DFT results

Pnma NiGe(011) on P63mc CdS(10-10) by r2SCAN+rVV10 with HSE06 band edges (remark: this method failed a lab check: a barrier's change between two metals on one substrate) -> ΦBn 0.386 eV, ΦBp 1.80 eV
NaSbO3/AgTaO3 on CaTiO3(001) by a dielectric-dependent hybrid + SOC -> Ev(NaSbO3) - Ev(AgTaO3) -1.87 eV, calculated bandgap of NaSbO3 3.93 eV, calculated bandgap of AgTaO3 2.93 eV